monoclinic InSeS (space group P2$_1$/c); DFT-HSE06; assured density-of-states mass of the holes in HSE06 2.40 mₑ